Calculations on CoNi5Al6 (Cmmm) with DFT-r2SCAN yield a mean Bader effective charge Q_B of Co of -1.93 e, a mean Bader effective charge Q_B of Ni of -1.88 e and a mean Bader effective charge Q_B of Al of 1.89 e. With r2SCAN+U, we obtain for Mn3O5B (Pbam) a mean Bader effective charge Q_B of Mn of 1.64 e, a mean Bader effective charge Q_B of B of 2.41 e and a mean Bader effective charge Q_B of O of -1.46 e. With r2SCAN+rVV10, we obtain for C12H18 (R-3) a mean Bader effective charge Q_B of C of -0.03 e and a mean Bader effective charge Q_B of H of 0.02 e. With DFT-r2SCAN, we obtain for InZn2MgSr (Imm2) a mean Bader effective charge Q_B of Sr of 1.34 e, a mean Bader effective charge Q_B of Mg of 1.41 e, a mean Bader effective charge Q_B of Zn of -0.78 e and a mean Bader effective charge Q_B of In of -1.18 e. With DFT-r2SCAN, we obtain for VFeAl (I4mm) a mean Bader effective charge Q_B of V of 0.52 e, a mean Bader effective charge Q_B of Fe of -1.14 e and a mean Bader effective charge Q_B of Al of 0.62 e. With DFT-r2SCAN, we obtain for Rh2La3Ca2 (C2/m) a mean Bader effective charge Q_B of Ca of 1.16 e, a mean Bader effective charge Q_B of La of 0.67 e and a mean Bader effective charge Q_B of Rh of -2.16 e. With r2SCAN+rVV10, we obtain for TlSbSiSe4 (P2_1/m) a mean Bader effective charge Q_B of Tl of 0.63 e, a mean Bader effective charge Q_B of Sb of 1.07 e, a mean Bader effective charge Q_B of Si of 2.25 e and a mean Bader effective charge Q_B of Se of -0.99 e. With DFT-r2SCAN, we obtain for RuSc3Ge3 (C2/m) a mean Bader effective charge Q_B of Sc of 1.52 e, a mean Bader effective charge Q_B of Ru of -1.07 e and a mean Bader effective charge Q_B of Ge of -1.17 e. With DFT-r2SCAN, we obtain for YMg7 (P-6m2) a mean Bader effective charge Q_B of Y of -1.80 e and a mean Bader effective charge Q_B of Mg of 0.26 e. With DFT-r2SCAN, we obtain for Pd2CaB (P6_222) a mean Bader effective charge Q_B of Ca of 1.41 e, a mean Bader effective charge Q_B of Pd of -0.69 e and a mean Bader effective charge Q_B of B of -0.04 e. With DFT-r2SCAN, we obtain for beta-WLa2O6 a mean Bader effective charge Q_B of La of 2.21 e, a mean Bader effective charge Q_B of W of 3.11 e and a mean Bader effective charge Q_B of O of -1.25 e. Calculations on VZr6As2 (P-62m) with DFT-r2SCAN yield a mean Bader effective charge Q_B of Zr of 0.89 e, a mean Bader effective charge Q_B of V of -1.57 e and a mean Bader effective charge Q_B of As of -1.88 e. With DFT-r2SCAN, we obtain for ZnRuY2 (Fm-3m) a mean Bader effective charge Q_B of Y of 1.50 e, a mean Bader effective charge Q_B of Ru of -2.04 e and a mean Bader effective charge Q_B of Zn of -0.97 e. With r2SCAN+rVV10, we obtain for C7H10FN3O3S (P-1) a mean Bader effective charge Q_B of C of 0.31 e, a mean Bader effective charge Q_B of H of 0.34 e, a mean Bader effective charge Q_B of O of -1.41 e, a mean Bader effective charge Q_B of N of -1.34 e, a mean Bader effective charge Q_B of S of 3.39 e and a mean Bader effective charge Q_B of F of -0.69 e. Calculations on TaMnMg2O6 (P1) with r2SCAN+U yield a mean Bader effective charge Q_B of Mg of 1.76 e, a mean Bader effective charge Q_B of Mn of 1.86 e, a mean Bader effective charge Q_B of Ta of 3.00 e and a mean Bader effective charge Q_B of O of -1.40 e. Calculations on LaNiCu (P-6m2) with DFT-r2SCAN yield a mean Bader effective charge Q_B of La of 1.43 e, a mean Bader effective charge Q_B of Ni of -0.78 e and a mean Bader effective charge Q_B of Cu of -0.65 e.